DFT results

ωB97M-V/SMD//B3LYP-D4 run on aqueous H₃PO₄–H₃O⁺ etching of the Si-O bond of Si(OH)₂-O in the ring cluster Si(OH)₂O(SiH₂O)₂ (model of strained SiO₂), 3 additional explicit water molecules, 1 M preassociated etchant, associative pathway (remark: this method missed its lab check) finished: maximum Gibbs energy rise from the reactants or any minimum to a later transition state at 25 °C = 71.6 kJ/mol, lg(k/s⁻¹) per bond from Eyring theory at 25 °C and c(preassociated etchant) = 1 mol/L = 0.3
rev-vdW-DF2 run on H₂(ads) → 2 H(ads) on Al/Rh-terminated RhAl(110), N(CH₃)₂ precoverage 3.0 nm⁻², in-plane cell area 1.01 nm² finished: d(H–H) at the saddle point for the bond being cleaved = 1.16 Å, abs(ν_imag) at the TS, rigid slab = 712 cm⁻¹, net charge on the adsorbate at the saddle point (Bader partitioning) = -0.12 e
r²SCAN+rVV10 run on initially bare α-Al2O3(0001), after replacing 7.3 O per nm² by 2 F each, removal of one surface atom as AlF3(g), 1.37 nm² cell (remark: not checked against measurements; a rebuilt layer, which a real surface needn't reach; an upper bound) finished: energy cost of removal at the easiest site found, with any ligands abstracted from the surface = 3.04 eV
r²SCAN run on zinc-blende BP [F-43m], interstitial Ar (remark: the spin is unsure; a lower state may be missing) finished: unpaired electron number in the q = +1 state = 1, unpaired electron number in the q = 0 state = 0.0, on-site magnetic moment of Ar in the +1 charge state, integrated over the PAW sphere = 0.04 Bohr magnetons
r²SCAN run on rutile GeO₂ [P4₂/mnm], Si(Ge)-V(O) pair, C2v-symmetric defect, net charge 0 finished: minimum Si-O bond distance at the defect site = 1.673 Å, net spin magnetic moment = 0 Bohr magnetons
RPBE ΔSCF on r²SCAN+rVV10 geometries run on clean C54-TiSi₂(001), Cl atom (bonded to Ti of the surface; one of 2 alike) of reacted MoCl5 (split into Cl3Mo (on Si and Ti) and 2 × Cl (on Ti)), 0.64 nm⁻² coverage (remark: its lab check passed, but had no case like this; the thin slab distorts; the surface is metastable, as it has a lower form; may be in another magnetic state; other products may be lower) finished: Cl 2p3/2 BE (vs. EF, one-point calibration to experiment) = 197.82 eV
r²SCAN run on hexagonal TaSi₂ [P6₂22], Ga(Ta) center, Δμi ≤ 0 and vacancy E_f ≥ 0 as the only bounds on the rich limits, no limits from other compounds (remark: not checked against measurements) finished: Ga impurity formation energy in the Ta-rich limit, referenced to bulk Ga = 4.48 eV, Ga impurity formation energy in the Si-rich limit, referenced to bulk Ga = 3.11 eV
r²SCAN run on hexagonal Re [P6₃/mmc], F_i at the I2 fault lying in the (0001) plane finished: Bader charge of F at the lowest-energy site in the fault = -0.77 e, nearest-neighbour distance of F at the lowest-energy site in the fault = 2.075 Å, QTAIM charge of F at a site remote from the fault = -0.77 e, shortest bond length of F in the bulk-like region away from the fault = 2.004 Å, relaxation volume far from the fault = 11.8 Å3
r²SCAN+rVV10 with HSE06 band edges run on paraguanajuatite (Bi₂Se₃), Tiᵢ center, using elemental reference phases for the atomic chemical potentials (remark: a lower state may be missing; not checked against measurements) finished: defect formation energy E^f for a mid-gap Fermi level = -1.77 eV, q minimizing the formation energy E_f(q) at EF = Eg/2 above the VBM = 3 e
PBE0-D3(BJ)//ωB97X-D3(BJ) run on gas-phase dissociative ionization e⁻ + Y(allyl)3 → Y(allyl)2⁺ + allyl + 2 e⁻ (remark: not checked against measurements) finished: 0 K thermochemical threshold energy = 8.07 eV
r²SCAN+rVV10 run on CoCp2 adsorbed on bare Mo(110), coverage 0.89 × 10¹⁴ cm⁻², molecular state (remark: partly dissociated, with a bond stretched by over 18%) finished: largest Δd(C-H) on adsorption = 0.043 Å
HISS run on w-AlN, Si(Al)-V(Al) pair, total magnetic moment 3 μB for q = +1 and 2 μB for q = 0 (remark: the spin is unsure; such values missed their lab check) finished: E(q = +1, Req of q = 0) − E(q = +1, Req of q = +1) = 0.84 eV, Huang–Rhys factor S for relaxation in charge state +1 from the geometry of charge state 0 = 11, effective phonon frequency ħΩ for charge state +1 in the +1/0 configuration coordinate diagram = 67 meV, E(q = 0, Req of q = +1) − E(q = 0, Req of q = 0) = 0.79 eV, Huang–Rhys factor S for relaxation in charge state 0 from the geometry of charge state +1 = 10, effective phonon frequency ħΩ for charge state 0 in the +1/0 configuration coordinate diagram = 70 meV
RPBE//rev-vdW-DF2 run on Si₂Cl₆ on the Si-terminated IrSi(011) surface (axes b < a < c) with a precoverage of 5.1 F per nm², in-plane cell area 1.57 nm² (remark: the same calculation in rev-vdW-DF2 missed its lab check on clean surfaces) finished: ΔE_ads (negative for stable adsorption) = 0.67 eV, ΔΔE_ads vs. clean surface (positive = weaker binding) = 0.27 eV
HSE06-D3(BJ)//r²SCAN+rVV10 with a ωB97M-V cluster correction run on α-cristobalite SiO₂(101) with 4.9 NH₂ per 100 Å², etch step (*O)2SiF2 + HF(g) + H2O(g) → (*O)SiF3 + *OH + H2O(g) (HF breaking the Si-O back bond, with H2O as the proton's relay; once the site has reacted with 1 HF), simulation cell of 1.63 nm² (remark: not checked against measurements; the surface is metastable, as it has a lower form) finished: coadsorption energy E_coads of both reactant molecules (negative = bound) = -1.20 eV, ΣE(isolated products) − ΣE(isolated reactants) = -0.19 eV, reaction energy ΔEr (free reactants to adsorbed products, desorption excluded) = -0.79 eV
rev-vdW-DF2 run on (111) face of bare rhodium, ordered monolayer of the carboxylic acid C7HF5O2 (R-COOH → RCOO* + ½ H2, R = pentafluorophenyl), molecular coverage 4.02 nm⁻², 2 per periodic cell (remark: this kind of calculation missed its lab check; such tilts were far too large) finished: average tilt of the tails away from the perpendicular to the surface = 4.5 °
LAK on r²SCAN geometries run on AlP (F-43m) with C on 3.12% of the P sites (7.6×10²⁰ cm⁻³), periodic array of neutral dopants, at the undoped r2SCAN lattice, no spin-orbit coupling (remark: the same calculation in HSE06 missed its lab check) finished: m*h,opt = 0.686 mₑ, unscreened free-carrier plasma energy = 1.24 eV
r²SCAN run on amorphous form of Ga₂O₃, O atom (bonded to 3 Ga; to 4 Ga without the defect; 3.91 Å from the defect) at an O vacancy with one H 2.4 Å away (charge -1; as H on metal; the missing O was bonded to 4 Ga; the metals nearest to the vacant site are Ga at 1.2 Å, Ga at 1.5 Å, Ga at 3.2 Å, Ga at 3.4 Å and Ga at 3.4 Å) (remark: not checked against measurements; a learned potential made the glass; metals trap two of the electrons; without the cell's charged background, about 0.2 eV higher per unit of positive charge; with the core hole its sign may differ) finished: initial-state ΔBE(O 1s) vs. the O mean in the defect-free film = 0.06 eV, initial-state chemical shift of the O 1s XPS binding energy from the same atom's defect-free value = -0.25 eV
transition-state theory with Eckart tunneling on ωB97M-V//ωB97X-D3(BJ) run on exchange reaction InF₃(g) + SiH₂Cl₂(g) → InHF₂(g) + SiHCl₂F(g) (remark: not checked against measurements; overstated, as the saddle lies below the reactants) finished: log10 rate constant (cm3 molecule-1 s-1, 100 °C, high-P limit) = -13.3, log10 rate constant (cm3 molecule-1 s-1, 200 °C, high-P limit) = -13.5, log10 rate constant (cm3 molecule-1 s-1, 300 °C, high-P limit) = -13.7, log10 rate constant (cm3 molecule-1 s-1, 400 °C, high-P limit) = -13.8
r²SCAN+rVV10 run on isolated Ga adatom on Cl-terminated Si(100)-(2×1) (one Cl per dimer atom) (remark: may depend on the cell and k-mesh) finished: shortest distance to an Cl atom at the transition state of the lowest-barrier hop = 2.58 Å, height above the topmost atom of the clean surface at the saddle point of the lowest-barrier hop = 1.55 Å, Bader charge in the transition state (TS) of the easiest hop = 0.75 e, unsigned Hirshfeld spin moment of the adatom in the transition state for the easiest hop = 0.00 Bohr magnetons
r²SCAN+rVV10//rev-vdW-DF2 run on Si₃H₈* → SiH₃SiHSiH₃* + H* step on Si-terminated t-WSi₂(112) at a CH₃ precoverage of 4.8 nm⁻², in-plane cell area 1.24 nm² (remark: not checked against measurements; the layer rearranges into a higher form than its reference, and a lower one may exist) finished: reaction energy for separately adsorbed reactants and products = 0.10 eV
r²SCAN molecular dynamics run on rearranged form of amorphous Si3N4 with F and NH, one impact of a neutral 25 eV Br atom, incident along the normal, on a line that passes 1.77 Å from H 0.7 Å above the top and 1.30 Å from N at the top, slab at 0 K, depths below the host's highest atom, negative above it (remark: one trajectory, not a mean; a learned potential made the glass) finished: potential energy gain after 1.2 fs = -0.15 eV, potential energy gain after 9.2 fs = -0.31 eV, potential energy gain after 17.3 fs = -0.23 eV, potential energy gain after 25.4 fs = 1.34 eV, potential energy gain after 35.1 fs = 4.40 eV, potential energy gain after 46 fs = 9.13 eV
HSE06 on r²SCAN+rVV10 geometries run on vacancy-compensated Ba-doped Hf₀.₅Zr₀.₅O₂ (monoclinic, P21/c) with 3.12% Ba on cation sites and 1.56% vacancies on O sites, Zr₁₆Hf₁₅BaO₆₃ SQS supercell, one configuration, matched to the polar phase's (111) plane at -1% biaxial strain, own lowest-energy orientation (remark: not checked against measurements; the monoclinic phase is strongly distorted) finished: energy relative to the polar o-phase (Pca2_1) film = 10.4 meV per formula unit
HSE06 on r²SCAN geometries run on amorphous 1:4:1 indium-gallium-zinc oxide, O atom (bonded to 1 In and 3 Ga; to 3 Ga without the defect; 3.89 Å from the defect) at an O vacancy (charge +2; the missing O was bonded to 1 In, 1 Ga and 1 Zn; nearest metals Ga at 2.0 Å, Zn at 2.3 Å, In at 2.8 Å, Ga at 3.1 Å and Zn at 3.1 Å) (remark: such values missed their lab check; a learned potential made the glass; includes a lasting rearrangement of the glass; the sign means little, as η is near 1) finished: oxygen-17 quadrupolar coupling C_Q = -4.51 MHz
LAK on r²SCAN geometries run on Ge-doped AlAs (F-43m, 6.25% of As sites substituted, 1.4×10²¹ cm⁻³), periodic charge-neutral doping, pristine r2SCAN lattice constants, SOC not included (remark: the same calculation in HSE06 missed its lab check) finished: calculated carrier-induced bandgap shift at matched hole density (undoped host, uniform neutralising background) = 0.042 eV, optical effective mass of the undoped host with the same number of holes in a jellium background = 0.598 mₑ, unscreened intraband plasma energy ħω_p of the undoped host cell charged with an equal number of holes in jellium = 1.77 eV